HSE06 hybrid DFT run on LiBaAgHfS4 (P-42c) finished: enthalpy of formation = -1.5 eV/atom
BEEF-vdW run on Cd2AlIn3O8 (R-3m) (remark: doubtful: it includes the strain energy of another functional's geometry) finished: enthalpy of formation = -1.7 eV/atom